r²SCAN+rVV10 gives BaAlGeH (P-3m1) a magnetization M of 0.00 μB per atom.
DFT (r2SCAN) gives the tantalum vanadium nitride Ta₂VN₃ (P3) (remark: the magnetic order is undecided) a magnetization M of 0.00 μB per atom.